Simulation summary

Task: estimate the PBE0-D3(BJ) result for gaseous [Mo(NH2)5]2 (remark: a ground state's spin is unsure).
Answer: ΔE_ST (E_T − E_S) 0.3 kJ mol⁻¹

Task: estimate the HSE06 on r2SCAN+rVV10 geometries result for La-Nb co-doped m-HfO₂ (P21/c), 3.12 cat% La and 3.12 cat% Nb (no applied stress, one SQS realization with cell contents Hf₃₀LaNbO₆₄) (remark: not checked against measurements).
Answer: total energy relative to the ferroelectric orthorhombic phase (Pca21) -58.0 meV per formula unit

Task: estimate the ωB97M-V//ωB97X-D3(BJ) result for gaseous Se(SiMe3) (name: (trimethylsilyl)selenium).
Answer: ΔE for cation relaxation from the neutral equilibrium structure -0.25 eV and anion relaxation energy (E_relaxed − E_neutral geometry) -0.22 eV

Task: estimate the ωB97X-D3(BJ) result for gaseous BI⁻ (doublet, anion of: boron monoiodide).
Answer: ZPE correction 0.021 eV and ω_harm 335 cm⁻¹

Task: estimate the rev-vdW-DF2 result for interstitial carbon just below the silicon-terminated (011) surface of IrSi (axes b < a < c, 1.3 C atoms/nm², most stable site 2.15 to 4.3 Å deep) (remark: a whole plane shifted sideways, so it may depend on the slab's size).
Answer: maximum relaxation distance of any host atom 0.55 angstrom and host-lattice distortion energy E_dist 1.03 eV

Q: What does GGA-PBEsol give for Zr5AlSb3 (P63/mcm) (r2SCAN structure)?
A: The G/A (ballistic) across (0001) is 0.276 ×10¹⁵ S/m², the G/A (ballistic) across (10-10) is 0.249 ×10¹⁵ S/m², the G/A (ballistic) across (11-20) is 0.248 ×10¹⁵ S/m² and the G/A (ballistic) across (10-11) is 0.271 ×10¹⁵ S/m².

Q: What does r²SCAN give for an O atom (bonded to 1 In and 3 Zn; 3.28 Å from the defect) at an O vacancy (charge 0; the missing O was bonded to 4 Zn; nearest metals Zn at 1.5 Å, Zn at 1.8 Å, Zn at 1.9 Å, Zn at 3.2 Å and Zn at 3.3 Å) in In-Ga-Zn oxide (amorphous, 1:1:4 metal atomic ratio) (remark: such values missed their lab check; a learned potential made the glass)?
A: The oxygen-17 quadrupolar coupling C_Q is 2.10 MHz and the η (EFG) is 0.57.

Task: estimate the r2SCAN-D4//ωB97X-D3(BJ) result for the dissociative attachment process e + BCl(NH₂)₂ → Cl + B(NH₂)₂⁻ in the gas phase (remark: not checked against measurements).
Answer: reaction threshold energy from thermochemistry at 0 K 5.29 eV

Q: What does r²SCAN give for vacancy-compensated Ba-doped Pca2₁ HfO₂, Ba on 3.12% of cation sites and vacancies on 1.56% of O sites ((001) layer strained biaxially by -1%, random alloy modelled by a single Hf₃₁BaO₆₃ SQS, no domain walls, long axis as 1 and polarization direction as 3, fluorite taken as the nonpolar reference) (remark: not checked against measurements)?
A: The piezoelectric stress constant e33 is -0.98 C m⁻², the piezoelectric stress constant e31 is -1.38 C m⁻², the piezoelectric stress constant e32 is -1.55 C m⁻², the piezoelectric stress constant e15 is -0.19 C m⁻² and the piezoelectric stress constant e24 is 0.61 C m⁻².

Q: What does ωB97X-D3(BJ) give for gaseous RuEt⁻ (triplet, anion of: ethylruthenium)?
A: The q_Hirshfeld(Ru) is -0.56 e, the q_Hirshfeld(Et) is -0.44 e, the net Hirshfeld spin population at the Ru site is 1.98 and the Hirshfeld spin density on the ethyl group is 0.03.

Q: What does harmonic transition-state theory on RPBE//rev-vdW-DF2 give for the reaction CH2NH* → CH2N* + H* on Si-terminated Mo5Si3(110)?
A: The log10 of the forward rate constant in s⁻¹ at 200 °C is -1.2, the log10 of the forward rate constant in s⁻¹ at 300 °C is 1.4, the log10 of the forward rate constant in s⁻¹ at 400 °C is 3.2, the log10 of the reverse rate constant in s⁻¹ at 300 °C, per site at unit coverages is -0.4 and the common logarithm of the reaction probability per molecule striking the surface from the gas at 300 °C is -5.4.

Q: What does LAK on r2SCAN geometries give for a metal with a share of the trapped electrons at an O vacancy holding one H (charge -1; with two electrons trapped on metals) in a-In-Ga-O (cation ratio In:Ga = 1:5) (remark: such values missed their lab check; a learned potential made the glass; some sites include a lasting rearrangement of the glass; most sites are probably less stable than at charge +1)?
A: The magnitude of the ⁷¹Ga quadrupole coupling constant C_Q, averaged over 7 sites where the metal is Ga is 19.1 MHz, the min abs(C_Q) of ⁷¹Ga for 7 sites with Ga as that atom is 6.3 MHz, the maximum absolute ⁷¹Ga quadrupolar coupling constant C_Q among 7 sites where that atom is Ga is 26.4 MHz and the 1σ spread of the ⁷¹Ga NQCC (C_Q, absolute value) across 7 Ga-occupied sites is 6.5 MHz.

Q: What does r²SCAN give for a vacant O site near the interface of amorphous Al₂O₃ on bixbyite-phase In₂O₃(001) (2.4 Å into the bixbyite In2O3 from interface 1, total charge +2, reaction: H in the O vacancy + H on a nearby anion → the vacancy + H2) (remark: one path at one site in one model; the reactants have a lower arrangement; not checked against measurements)?
A: The E_a,fwd is 0.61 eV and the E_FS − E_IS is 0.46 eV.

Q: What does HSE give for the F_N–V_Ga pair in α-gallium nitride (total magnetic moment 2 μB for q = +1 and 1 μB for q = 0) (remark: the spin is unsure; such values missed their lab check)?
A: The relaxation energy in charge state +1, from the equilibrium geometry of charge state 0 is 0.50 eV, the S (q = +1, from the q = 0 geometry) is 12, the ħω_eff, charge state q = +1, along the +1/0 configuration coordinate is 34 meV, the relaxation energy in charge state 0, from the equilibrium geometry of charge state +1 is 0.57 eV, the S (q = 0, from the q = +1 geometry) is 13 and the ħω_eff, charge state q = 0, along the +1/0 configuration coordinate is 37 meV.

Task: estimate the rev-vdW-DF2 result for a single Rh_Si defect 2.5 Å beneath the Si-terminated t-MoSi₂(112) surface.
Answer: vertical position of Rh above the clean surface's outermost atoms -2.22 angstrom, off-center displacement of Rh 0.32 angstrom, shortest Rh–Si distance 2.42 angstrom, shortest Rh–Mo distance 2.57 angstrom, q_Bader(Rh) -0.76 e and maximum relaxation distance of any host atom 0.33 angstrom

Q: What does r²SCAN give for interstitial H in wurtzite InN (P63mc)?
A: The Bader charge on H for defect charge state q = +1 is 0.32 e.

Task: estimate the DD-RSH-CAM result for Ti on Mo's site in 3R-MoS2 (R3m) (remark: this method missed its lab check on levels).
Answer: zero-phonon line for electron capture in charge state -1 0.76 eV, structural relaxation energy after a defect of charge -1 captures an electron 0.02 eV, emission maximum assuming radiative electron capture by a center of charge -1 0.74 eV and emission bandwidth at 300 K for electron capture by a center of charge -1 0.08 eV

Q: What does r²SCAN give for an O atom (bonded to 3 In; to 4 In without the defect; 1.71 Å from the defect) at an O vacancy (charge +2; the missing O was bonded to 3 In; nearest metals In at 2.1 Å, In at 2.1 Å, In at 2.3 Å, In at 3.5 Å and In at 3.6 Å) in amorphous In₂O₃ (a-In₂O₃) (remark: not checked against measurements; a learned potential made the glass; includes a lasting rearrangement of the glass; without the cell's charged background, about 0.2 eV higher per unit of positive charge; with the core hole its sign may differ)?
A: The O 1s binding energy shift in the initial-state approximation, relative to the O mean in the pristine film is -0.16 eV and the O 1s binding energy shift in the initial-state approximation, relative to the same atom without the defect is 0.05 eV.

Q: What does r2SCAN+rVV10 give for Au cluster with 5 atoms on Ru(0001) (lowest-energy isomer identified, without surface reaction) (remark: this method missed its lab check; a larger cell may hold a lower, longer shape)?
A: The energy per atom relative to the bulk metal is -0.09 eV, the E_b/n relative to isolated gas-phase atoms (positive = bound) is 3.91 eV and the E_frag (3 + 2 atoms, fragments adsorbed) is 0.32 eV.

Q: What does r2SCAN+rVV10 give for wurtzite GaN alloyed with Ca and Si at 12.5% and 12.5% of the cation sites, respectively (no applied stress, one SQS realization with cell contents Ga₃₆Ca₆Si₆N₄₈) (remark: not checked against measurements)?
A: The ε_11^S (static, ⊥ c) is 10.45 and the c-axis static dielectric constant, strain-clamped is 11.09.

Q: What does binary-encounter-Bethe (BEB) theory on Hartree-Fock orbitals with an ωB97M-V threshold give for gaseous IrHCl (name: chlorohydridoiridium) (remark: not checked against measurements; Hartree-Fock's electronic state may differ from DFT's)?
A: The total cross section for ionization by electron impact at 10 eV is 0.107 Å², the total cross section for ionization by electron impact at 12 eV is 0.576 Å², the total cross section for ionization by electron impact at 15 eV is 1.88 Å², the total cross section for ionization by electron impact at 20 eV is 4.31 Å², the total cross section for ionization by electron impact at 30 eV is 7.27 Å² and the total cross section for ionization by electron impact at 50 eV is 9.48 Å².

Q: What does r²SCAN give for an O atom (bonded to 2 In and 1 Ga; 3.50 Å from the defect) at interstitial H (charge +1; as a hydroxyl; nearest metals Ga at 2.4 Å, Ga at 2.6 Å, Zn at 2.6 Å, Zn at 2.9 Å and Ga at 3.0 Å) in underdense amorphous InGaZnO₄ of density 5.53 g/cm³ (remark: not checked against measurements; a learned potential made the glass; without the cell's charged background, about 0.2 eV higher per unit of positive charge; with the core hole its sign may differ)?
A: The O 1s binding energy shift in the initial-state approximation, relative to the O mean in the pristine film is 0.58 eV and the O 1s binding energy shift in the initial-state approximation, relative to the same atom without the defect is 0.07 eV.

Task: estimate the r2SCAN-D4//ωB97X-D3(BJ) result for the gas-phase electron-impact dissociative ionization Rh(CO)₃ + e⁻ → CO⁺ + Rh(CO)₂ + 2e⁻ (remark: not checked against measurements).
Answer: reaction threshold energy from thermochemistry at 0 K 15.43 eV

Task: estimate the DD-RSH-CAM result for Moᵢ in cubic dysprosium oxide (#206).
Answer: shortest Mo–O separation, defect charge +6 1.88 angstrom, shortest Mo–O separation, defect charge +5 1.87 angstrom, shortest Mo–O separation, defect charge +4 1.99 angstrom, shortest Mo–O separation, defect charge +3 2.11 angstrom, shortest Mo–O separation, defect charge +2 2.17 angstrom and shortest Mo–O separation, defect charge +1 2.24 angstrom